Calculated properties

Formula; Symmetry; System; Method; Remark; Result
hydrogenated amorphous silicon nitride (SiN:H) with 20% H (modelled as Si44N62H26); -; reaction Si-N + HF → Si-F + H-N of one molecule with one Si-N bond, at one 1.76 Å bond picked as typical, with the attacked Si bonded to 4 N, and the leaving N to 3 Si at angles of 120° and 122° to the bond; PBE0-D3(BJ) on r2SCAN+rVV10 geometries; "the glass is a bond-switching model; the highest of 2 saddles; the attacked bond doesn't fully break; a higher saddle may lie on the way"; calculated Γ-point band gap of the cell at the transition state 6.04 eV
gas-phase reaction Cu2Cl2 → 2 CuCl; -; -; CCSD(T)//PBE0-D3(BJ); not checked against measurements; ΔH_298 of dissociation 222.9 kJ/mol
amorphous In-Ga-Zn-O (In:Ga:Zn = 10:1:1); -; "In atom (bonded to 6 O; 3.64 Å from the defect) at interstitial H (charge -1; as H on metal; nearest metals In at 1.9 Å, In at 2.2 Å, In at 2.6 Å, In at 3.2 Å and In at 3.3 Å)"; HSE06 on r2SCAN geometries; "such values missed their lab check, which had only other elements; a learned potential made the glass; usually not the lowest form at this charge"; C_Q(¹¹⁵In) 291 MHz
wurtzite GaN with Ca on 4.17% of the cation sites and Ta on 2.08% of the cation sites; -; stress-free, one quasi-random Ga45Ca2TaN48 cell; HSE06; not checked against measurements; √(C_33^D/ρ) 7.74 km s⁻¹
dissociation of TeO2F into TeO2 and F in the gas phase; -; -; r2SCAN-D4//ωB97X-D3(BJ); not checked against measurements; 0 K bond dissociation energy 2.62 eV
isolated neutral B–Cs diatomic system; -; lowest electronic state found, classical scattering by the repulsive part of the potential, by centre-of-mass energy; scalar-relativistic PBE0; "not checked against measurements; the basis may hold a barely bound electron too tightly"; "transport cross section at 1000 eV 0.740 Å²; transport cross section at 3000 eV 0.308 Å²"
Si substituting for Sc at the Al3Sc(111)/Ti-terminated TiN(111) coincidence interface; -; one solute atom per 0.87 nm², matched at 1:4 surface cells, rotated by 0°, TiN strained by -3.4% and -3.4%; r²SCAN; "this method missed its lab check; an idealized interface, with no sites tried inside the TiN; the conductor would break within itself first"; "Rice-Wang embrittlement energy per solute atom, signed negative for embrittlers and positive for cohesion enhancers, solute ending up on the TiN fracture surface 0.67 eV; solute-induced change in the work of separation per unit area, with the solute left on the TiN fracture surface 0.12 J/m^2"
gas-phase reaction Zr(OiPr)4 → Zr(OH)(OiPr)3 + propene; -; -; transition-state theory on PBE0-D3(BJ); not checked against measurements; "log10(k∞/s⁻¹) at 200 °C -15.8; log10(k∞/s⁻¹) at 300 °C -10.7; log10(k∞/s⁻¹) at 400 °C -7.0"
fourth transition state in the aqueous cleavage of the Si-O bond of Si(OSiH3)(OH)2-OSiH3 (a cluster model of SiO2) by water; -; "3 further explicit waters, in pure water, associative path; at this point: Si-O breaks"; ωB97M-V/SMD//B3LYP-D4; -; "Wiberg index of the scissile Si–O bond to the leaving group 0.20; IAO net charge q(Si) of the central atom 1.91 e; q_IAO(leaving O) -0.87 e"
aqueous-phase reaction WO2(H3SiO4)(OH)(H2O)2 → WO3(H3SiO4)⁻ + 2 H2O + H⁺; -; ligand, in any protonation state: silicate; ωB97M-V/SMD//B3LYP-D4 with 12 explicit outer waters plus a DLPNO-CCSD(T) correction found without them; "the same calculation in ωB97M-V/SMD missed its lab check; the method's mean absolute error on like measurements is 1.9 log units"; pKa value at 25 °C 2.3
Lu-doped polar orthorhombic ZrO2 (Pca2₁) with Lu on 6.25% of cation sites and charge-compensating vacancies on 1.56% of O sites; -; (001) film at +2% biaxial strain, one quasi-random Zr30Lu2O63 cell; r2SCAN+rVV10; -; "ρ 6.053 g cm⁻³; effective frequency of the polar phonons 281 cm-1"
the reaction H2O* + Br* → HBr* + OH* on Si-terminated Mo3Si(110); -; -; rev-vdW-DF2; not checked against measurements; energy change of the surface reaction, each species adsorbed on its own 0.70 eV
amorphous-phase Ga2O3; -; "Ga atom (neighbours O at 1.88, 1.91, 1.97 and 2.35 Å; H at 1.54 Å; nearest metal Ga at 3.08 Å; 1.54 Å from the defect) at an O vacancy holding one H (charge -1; as H on metal; the missing O was bonded to 3 Ga; nearest metals Ga at 1.7 Å, Ga at 1.9 Å, Ga at 2.3 Å, Ga at 3.4 Å and Ga at 3.6 Å)"; LAK on r2SCAN geometries; "such values missed their lab check; a learned potential made the glass; metals trap two of the electrons, and in HSE06 such forms are almost never as stable as charge +1; the sign means little, as η is near 1"; "⁷¹Ga quadrupole coupling C_Q (eQV_zz/h) -32.3 MHz; asymmetry η_Q of the quadrupole coupling tensor 0.91"
gas-phase reaction SiCl(CH3)3 + Si(NH2)(OSiH3)3 → Si(CH3)3(NHSi(OSiH3)3) + HCl; -; "second reactant: a molecular model of an amino group on oxide; surface modeled: silicon oxynitride"; ωB97M-V//ωB97X-D3(BJ); not checked against measurements; enthalpy of the singlet transition state for step 1 of 2 relative to the separated reactants at 298 K 72.8 kJ/mol
a-Si3N4 surface bearing 4.3 NH2 groups and 4.3 NH groups per nm²; -; "reaction Mo(cht)(CO)3 → Mo(cht)(CO)2* + CO (Mo(cht)(CO)3 = tricarbonyl(cycloheptatriene)molybdenum) at a full inhibitor layer of acetylacetone (enol) (bound by Hacac + NH2* → C5H7O2* + NH3; 3.4 per nm²), less one molecule per cell,, 1.16 nm² cell"; optB88-vdW//r2SCAN+rVV10; "not checked against measurements; from a constrained structure, not a true saddle; its edge-sharing tetrahedra may be unusually reactive; one patch of a glass that a learned potential made; the slab has a lower form"; "saddle-point energy relative to the isolated reactants 1.99 eV; activation barrier from the adsorbed state 3.04 eV; change in transition-state energy due to the inhibitor (inhibited − uninhibited, most favorable site on each) 1.52 eV"
Lu-doped m-HfO2 (P21/c), 6.25 cat% Lu, with 1.56% compensating O vacancies; -; stress-free, one quasi-random Hf30Lu2O63 cell; HSE06 on r2SCAN+rVV10 geometries; not checked against measurements; relative energy (polar Pca2_1 phase = 0) -63.2 meV per formula unit
baddeleyite-type hafnium oxide; -; La-vacancy pair (La(Hf)–V(O)), charge 0, spin 1/2, on the O site with 3 Hf at a mean 2.08 Å, about C1 symmetry, nucleus: O with 4 Hf at 2.12 to 2.29 Å, 2.12 Å from the atom with the most spin; HSE06; -; "isotropic ¹⁷O hyperfine constant A_iso -18.8 MHz; ¹⁷O anisotropic HFCC A_aniso (A∥ = A_iso + 2A_aniso) -1.96 MHz; ¹⁷O C_Q -1.01 MHz; asymmetry of the EFG tensor 0.38; N↑ − N↓ in the atom's Voronoi cell 0.015 electrons; site-projected net spin of s character (PAW sphere) 0.002 electrons"
rock-salt TiN; Fm-3m; B migration by the interstitial mechanism, path: the lowest for long-range travel; RPBE; "a rival form or path lies close; not checked against measurements"; "lowest principal value of the migration dipole tensor, P_saddle − ⟨P_ground⟩ with the ground state averaged over its orientations (positive when it dilates the lattice) -2.8 eV; intermediate principal component of the activation elastic dipole, saddle point minus orientation-averaged ground state (positive if it expands the crystal) -2.8 eV; maximum eigenvalue of the elastic dipole difference P_saddle − ⟨P_gs⟩, with ⟨ ⟩ the average over orientations (positive = expansive) 15.8 eV"
zircon-type hafnium silicate; -; P-for-Si substitution (P(Si)), net spin 0 μB at charge +1 and 1 μB at charge 0; HSE06; one charge is never the lowest (negative U); "donor level (1+/0) above E_v 6.68 eV; donor level (1+/0) below E_c 0.56 eV"
Ir(100) substrate with a pseudomorphic V coating; -; -; rev-vdW-DF2; "the same calculation in r2SCAN+rVV10 missed its lab check on wetting; a layer relaxed to another structure in this method"; "ΔE per atom for adding monolayer 2 from unstrained bulk metal -0.08 eV; ΔE per atom for adding monolayer 3 from unstrained bulk metal 0.15 eV"
amorphous In-Ga-Zn-O (In:Ga:Zn = 5:1:3); -; "In atom (bonded to 5 O; 3.83 Å from the defect) at an O vacancy (charge +2; the missing O was bonded to 1 Ga and 2 Zn; nearest metals Zn at 2.4 Å, Zn at 2.5 Å, Ga at 2.7 Å, In at 2.9 Å and Ga at 3.4 Å)"; r²SCAN; "not checked against measurements; a learned potential made the glass; without the cell's charged background, about 0.2 eV higher per unit of positive charge; with the core hole its sign may differ"; "In 1s binding energy shift without final-state effects, relative to the In average in the defect-free film -0.31 eV; In 1s BE shift (initial state only, same atom, defective minus pristine) 0.06 eV"
solution-phase equilibrium C6H8O7 + [Zr(OH)2(H2O)6]²⁺ ⇌ [Zr(C6H6O7)(H2O)5]²⁺ + 3 H2O (solvent: water); -; ligand, in any protonation state: citrate; PBE0-D3(BJ)/SMD//B3LYP-D4 with 12 explicit outer waters; not checked against measurements, and ωB97M-V/SMD's mean absolute error on binding constants is 1.8 log units; log10(K_eq) at T = 25 °C 9.7
amorphous InGaZnO4 of low density (5.53 g/cm³); -; "O atom (bonded to 1 In, 1 Ga and 1 Zn; to 1 In, 1 Ga and 2 Zn without the defect; 2.59 Å from the defect) at an O vacancy (charge +2; the missing O was bonded to 3 In and 1 Zn; nearest metals In at 2.2 Å, In at 2.4 Å, In at 2.8 Å, In at 3.3 Å and Zn at 3.5 Å)"; LAK on r2SCAN geometries; "such values missed their lab check; a learned potential made the glass; includes a lasting rearrangement of the glass"; electric quadrupole coupling constant C_Q of the O-17 nucleus 4.19 MHz
initially unpassivated copper (110) surface with bromine adsorbed to an areal density of 5.6 atoms/nm²; -; 0.72 nm² cell; r2SCAN+rVV10; -; "Q_Bader (mean, before modification) of surface Cu that ends up bonded to 1 added Br 0.00 e; average Bader charge on surface Cu atoms with 1 added Br, after surface modification 0.19 e; initial mean bond distance to back-bonded Cu neighbors, intact bonds, for surface Cu that takes up 1 added Br 2.474 Å; mean interatomic distance along intact Cu–Cu back bonds in the modified surface, for surface Cu binding 1 added Br 2.503 Å"